formula; symmetry; system; functional; electron affinity [eV]
CdHg2Zn2Se5; I-4m2; (100) surface, 6.3 Å film; r²SCAN; 4.2
(001)-oriented T-YNbO4 surface; -; 5.4 Å film; r2SCAN+D3(BJ); 2.8
(100)-oriented orthorhombic BeGeN2 surface; Pna21; 10.3 Å film; HISS; 3.4
Li4UO5; I4/m; (110) surface, 18.9 Å film; PBEsol+SOC; 3.5
(010)-oriented monoclinic Cs2BaSn2S4 surface; C2/m; 8.3 Å film; LDA; 2.3
(11-20)-oriented trigonal Pb2SnSTe2 surface; P-3m1; 8.8 Å film; HSE06; 3.5
BaCaO2; Pnma; (010) surface, 7.3 Å film; r²SCAN; 1.0
(11-20)-oriented trigonal GaAl3P3As surface; P3m1; 9.7 Å film; TM; 3.9
(10-10)-oriented hexagonal In2AlAs3 surface; P63mc; 10.9 Å film; HLE17; 5.0
CuGaOS; P21/c; (001) surface, 5.9 Å film; GGA-PBEsol; 3.8
(100)-oriented orthorhombic SrGeOSe2 surface; P212121; 7.0 Å film; HSE06; 2.7
(11-20)-oriented hexagonal NaIBr2 surface; P63/mmc; 6.9 Å film; GGA-PBEsol; 4.3